DFT results

rev-vdW-DF2 gives the band of the Hf-O stretch of O bonded to C and Hf (mixed with the skeletal bend at O bonded to C and Hf; rock of CH3 bonded to C; the higher in wavenumber of 2 such; one mode per cell) at the reacting site after the step O-H* + Hf(OEt)4 → O-Hf(OEt)3* + EtOH on α-cristobalite SiO2(101) surface with 4.9 single silanol groups per nm² (cell covering 1.6 square nanometres) (remark: the product may have lower forms) a mean bond distance of the stretching bonds of 1.999 Å.